When Ge-Si bond oxidation in an aqueous medium with HO2⁻ as the oxidant (SiGe represented by a Ge(OH)2F-SiH3 cluster) (stepwise oxidation mechanism, 3 additional explicit waters, etchant concentration 1 mol/L) is calculated with PBE0-D3(BJ)/SMD//B3LYP-D4 (remark: this method missed its lab check; another path, with a much lower barrier, may be taken instead; ωB97M-V's barriers for Ge and SiGe are far above those from measured etch rates), the Gibbs energy barrier at 25 °C (largest rise from the reactants or any minimum reached first) is 35.1 kJ/mol and the log10 of the Eyring rate per bond in s⁻¹ (25 °C, 1 mol/L of etchant) is 6.6.

We ran DLPNO-CCSD(T)/CBS//B3LYP-D4 plus ωB97M-V/SMD solvation on Si-Si bond cleavage in the anion Si(OH)3-SiH2BH3⁻ by OH⁻ in aqueous solution (B-doped Si cluster model) (plus 3 explicit H2O, etchant conc. 1 M, proceeding associatively) (remark: this method missed its lab check; continuum solvation is poor at so high a charge) and found that its Gibbs energy barrier at 25 °C (largest rise from the reactants or any minimum reached first) is 83.9 kJ/mol and its log10 of the Eyring rate per bond in s⁻¹ (25 °C, 1 mol/L of etchant) is -1.9.